Simulation summary

Task: estimate the DFT-r2SCAN result for Sn4Se3Te [Cmmm, #65].
Answer: D_calc 6.128 g cm⁻³, average nearest-neighbor distance 3.019 Å, unit-cell edge length a 8.613 Å, unit cell dimension b 12.23 Å, cell length c 4.320 Å and mean Sn-site bond distance (CN = 6) 3.053 Å

Q: What does HISS give for ScPt3Al2 [P4/mmm, #123]?
A: The DOS within ~0.2 eV of EF is 0.326 states/eV per atom.

Experimentally, unstrained ZnS (15R, R3m) has a = 3.82, c = 46.8 Å (hexagonal axes). Experimentally, unstrained ZnS (phase not stated) has a density of 4.08 g/cm³.
Q: What does DFT-r2SCAN give for 15R-ZnS (uniaxial strain ε = +1.2% along [11-20])?
A: The unit-cell edge length a is 3.805 Å, the cell length c is 46.70 Å, the D_calc is 4.111 g cm⁻³, the average nearest-neighbor distance is 2.335 Å, the shortest center-to-vertex distance in the S coordination polyhedron is 2.333 Å and the maximum first-shell bond length around sulfur is 2.341 Å.

Q: What does DFT (LDA) give for Sn2TiS3Se3 [P3m1, #156] (2 GPa) (remark: without LO-TO splitting)?
A: The ω_max(Γ) is 344 1/cm.

Task: estimate the rVV10 result for MoSTe [Cm, #8] (uniaxial strain ε = +3% along [010]) (remark: without LO-TO splitting).
Answer: ω_max(Γ) 381 1/cm

Task: estimate the TASK result for CsAgSeF6 [P312, #149].
Answer: electron band mass 2.75 m_e

Task: estimate the WC result for wurtzite MgSe (+1.2% equibiaxial strain in (10-10)).
Answer: atomic volume 26.5 Å³/atom

Task: estimate the DFT-r2SCAN result for Sc2Fe3Ir [R-3m, #166] (remark: doubtful).
Answer: elastic constant C44 83.34 GPa, ν (Hill average) 0.268, longitudinal sound velocity vl (polycrystalline) 5.524 km s⁻¹, transverse acoustic velocity vT in polycrystalline form 3.110 km s⁻¹ and Debye temperature from elastic wave velocities 415.3 K

Q: What does DFT-HSE06 give for NiCo2Pt [P4/mmm, #123] (remark: without LO-TO splitting)?
A: The ω_max(Γ) is 247 1/cm.

Q: What does DFT-HSE06 give for BePd2 [I4/mmm]?
A: The calculated VBM–CBM gap is 0.00 eV.

Q: What does DFT-r2SCAN give for rutile VO2 ([110] axis strained by +2%, remaining dimensions unchanged)?
A: The lowest optical-branch frequency at the BZ center (negative for an imaginary mode) is -287.9 1/cm.

Task: estimate the DFT-r2SCAN result for CsRbAl2S4 [C2, #5].
Answer: calculated VBM–CBM gap 3.95 eV